First-principles data

Task: estimate the PBEsol result for Cd4As7P in P1.
Answer: mean electron mass 0.23 electron masses

Q: What does HSE06 give for the (110) facet of MnFe₃PtNi₃ in No. 99 (7.3 Å thin film)?
A: The calculated band gap is 0.00 eV.

Q: What does r²SCAN give for a neutral Si vacancy (VSi) in Ti₃FeAl₃Si₂ in No. 157 (27-atom host supercell)?
A: The mean outward shift of the defect site's first shell of neighbours is -0.021 Å and the largest shift of a host atom is 0.191 Å.

Task: estimate the HSE06 result for vanadium incorporated on the W sublattice (site 5 of 5) in W₅MoIr₅Cu in No. 6 (1 out of 10).
Answer: substitution energy -0.47 eV

Q: What does AM05 give for Ti₂TaSi₂ in No. 127?
A: The density of states within about 0.2 eV of the Fermi level is 0.446 states/eV per atom.

Task: estimate the WC result for a neutral Pd self-interstitial (Pdᵢ) in Sr₂Ca₆IrPd in No. 225 (30-atom host supercell).
Answer: density of states within about 0.4 eV of the Fermi level 0.691 states/eV per atom

Task: estimate the r²SCAN result for the (010) surface of La2AlSi in Amm2 (6.7 Å film).
Answer: mean distance to the nearest neighbour 2.837 Å, distance between the film's outermost nuclei 4.539 Å and shortest distance between two atoms 2.506 Å

Task: estimate the vdW-DF2 result for TiCo₆Al₅ in No. 65.
Answer: density of states within about 0.4 eV of the Fermi level 0.615 states/eV per atom

Task: estimate the PBEsol result for the (11-20) facet of BaCdOPo in No. 186 (4.5 Å thin film).
Answer: ionization potential 4.55 eV

Task: estimate the PBEsol result for a neutral N vacancy (VN) (next to 1 Si) in HfGe₄SiN₈ in No. 160 (28 atoms per supercell, pure elements as reference).
Answer: defect formation energy 2.31 eV

Task: estimate the LDA result for Ti₃GeC in No. 63.
Answer: density of states within about 0.2 eV of the Fermi level 0.637 states/eV per atom

Q: What does MGGAC give for a neutral Cr vacancy in ZrTaCr2O8 in Cmmm (24-atom cell)?
A: The density of states within about 0.4 eV of the Fermi level is 0.214 states/eV per atom, the spin polarisation near the Fermi level is 98.69 %, the net spin moment of the cell is 4 μB and the largest spin moment on one atom is 2.446 μB.

Q: What does HSE12s+SOC give for CaPtAuAl₂ in No. 42?
A: The density of states within about 0.4 eV of the Fermi level is 0.407 states/eV per atom.

Task: estimate the PBEsol result for the (11-20) facet of WMoGe₂ in No. 187 (11.1 Å thin film).
Answer: surface energy 2.38 J/m²

Q: What does HSEsol give for MgRhZn in No. 107?
A: The density of states within about 0.4 eV of the Fermi level is 0.214 states/eV per atom.

Q: What does LDA give for Se incorporated on the Te sublattice (SeTe) (6-fold site) in hexagonal Sb₂Te in No. 164 (1 out of 12) (remark: doubtful)?
A: The density of states within about 0.4 eV of the Fermi level is 0.151 states/eV per atom.

Task: estimate the MACE-MPA-0 (machine-learned potential) result for Ir₃Rh₅ in No. 123.
Answer: energy of formation -0.01 eV per atom

Task: estimate the PET-MAD-S 1.6+D3(BJ) (machine-learned potential) result for LaYCu₂S₂Te₂ in No. 7.
Answer: shear modulus (Hill average) 28.60 GPa, Young's modulus (Hill average) 75.08 GPa, highest zone-centre vibration of the computed cell 301.4 cm⁻¹, energy of mixing from YCuSTe and LaCuSTe in the P21/c structure 9.897 meV/atom, Poisson's ratio (Hill average) 0.313 and longitudinal speed of sound in a polycrystal 4.088 km/s

Q: What does PBEsol give for CaAuZn₂ in No. 11?
A: The lattice constant a is 4.492 Å, the lattice constant b is 6.812 Å, the lattice constant c is 5.441 Å, the density is 8.049 g/cm³, the mean distance to the nearest neighbour is 2.682 Å and the mean distance from Au to its 9 nearest neighbours is 2.800 Å.

Q: What does PBEsol give for Sc₂Rh₄ZnGa in No. 123?
A: The density of states within about 0.4 eV of the Fermi level is 0.340 states/eV per atom.

Task: estimate the LDA result for Sc2In2S in R-3m.
Answer: density of states within about 0.2 eV of the Fermi level 0.665 states/eV per atom

Task: estimate the HSE06 result for the (010) surface of NbW3Mo8 in Cmmm (9.4 Å film) (remark: doubtful: it includes the strain energy of another functional's geometry).
Answer: surface energy 3.83 J/m²

Task: estimate the SevenNet-0 (machine-learned potential) result for Li₂TlAsSe₃S in No. 8 (remark: doubtful: it relaxed to a cell whose proportions differ from the given one's by over 8%).
Answer: energy of formation -0.61 eV per atom

Task: estimate the HISS result for Re incorporated on the Zn sublattice (ReZn) in LiNbO3-type zinc metastannate in No. 161 (1 out of 8) (remark: doubtful: differences from other cells or methods may come from unequal k-meshes, smearings or other settings).
Answer: largest spin moment on one atom 1.820 μB